Calculated properties

At the r2SCAN+rVV10 on rev-vdW-DF2 geometries level, an ordered monolayer of the phosphonic acid C8H19O3P (R-PO(OH)2 → RPO3H* + ½ H2, R = octyl) on pristine Pt(111) (packing density 5 molecules/nm², 1 per supercell) (remark: not checked against measurements; includes a rearrangement of the surface) shows a per-molecule reaction energy ΔE$_{r}$ (from the uncoated surface and gaseous reactant, ΔE$_{r}$ < 0 favorable) of -1.66 eV.
According to BEEF-vdW on rev-vdW-DF2 geometries, an ordered monolayer of the thiol C6H5F9S (R-SH → RS* + ½ H2, R = 1H,1H,2H,2H-perfluorohexyl) on pristine Ta(110) (packing density 3.72 molecules/nm², 2 per supercell) (remark: not checked against measurements) has a per-molecule reaction energy ΔE$_{r}$ (from the uncoated surface and gaseous reactant, ΔE$_{r}$ < 0 favorable) of -2.94 eV and a substrate workfunction (WF) before SAM deposition of 5.01 eV.
At the optB88-vdW on rev-vdW-DF2 geometries level, an ordered monolayer of the carboxylic acid C7HF5O2 (R-COOH → RCOO* + ½ H2, R = pentafluorophenyl) on bare Cu(100) (2.63 molecules per nm², 1 per cell) (remark: not checked against measurements) shows a per-molecule reaction energy ΔE$_{r}$ (from the uncoated surface and gaseous reactant, ΔE$_{r}$ < 0 favorable) of -1.64 eV.
According to optB88-vdW on rev-vdW-DF2 geometries, an ordered monolayer of the carboxylic acid C7H6O2 (R-COOH → RCOO* + H*, R = phenyl, H* on a surface anion) on clean wurtzite ZnO(10-10) slab (packing density 2.39 molecules/nm², 2 per supercell) (remark: not checked against measurements) has a per-molecule reaction energy ΔE$_{r}$ (from the uncoated surface and gaseous reactant, ΔE$_{r}$ < 0 favorable) of -2.83 eV.